monoclinic CsHf2Br9 (P2/c, #13)
functional: r²SCAN and r²SCAN+rVV10
electronic permittivity: 3.53
ionic permittivity: 2.57
refractive index: 1.88
birefringence: 0.051
reflectance below the gap: 0.093
electronic polarisability: 43.3 Å³ per formula unit